Simulation summary

Calculations on a bilayer of GaSe-type GaInSe2 (Se-Ga-In-Se from the bottom) in AbbA CbbC stacking (sites lettered from the bottom, anions in capitals) with HSE06 on r²SCAN+rVV10 geometries (remark: not checked against measurements) yield a valence band maximum with respect to the top-side vacuum level, at 0.18 of the Γ→K distance of -6.309 eV, a layer 1 contribution to the VBM (layers counted from the bottom) of 34 %, a layer 2 contribution to the VBM (layers counted from the bottom) of 66 %, a conduction band edge at Γ with respect to the vacuum level above the slab of -4.465 eV, a CBM weight on layer 1 from the bottom of 71 % and a CBM weight on layer 2 from the bottom of 29 %. Calculations on Mg on Al's site in InAl3P4 [P-43m] (an ordered alloy) with DD-RSH-CAM (remark: a further charge may be stable; this method missed its lab check) yield a highest stable charge state of 0.00 e and a lowest stable charge state of -1 e. Calculations on a pair made of a substitutional magnesium impurity at the aluminum site and a substitutional nitrogen impurity at the oxygen site (MgAl–NO) in rhombohedral perovskite LaAlO3 (charge +4, C1 symmetry, local vibrational mode: the 3rd highest of 4 found about its light atoms, mostly of atoms other than the defect's N and Mg) with HSE06 at r²SCAN's lattice (remark: its lab check passed, but had no case like this) yield a mode frequency (harmonic) of 881 cm^-1. Calculations on a near-interface Ga vacancy, Al2SiO5 on (0001) GaN (6.1 Å into the GaN from interface 1, the Ga face, (0001), of GaN against Al2SiO5, at a site bonded to 4 N) with HSE06 hybrid DFT (remark: one site in one model) yield a total spin magnetisation in charge state -2 of 1 Bohr magnetons, a shortest distance between N atoms on opposite sides of the vacancy, charge state -2 of 3.44 Å and a maximum on-site spin moment from Hirshfeld partitioning, on N, charge state -2 of 0.75 Bohr magnetons.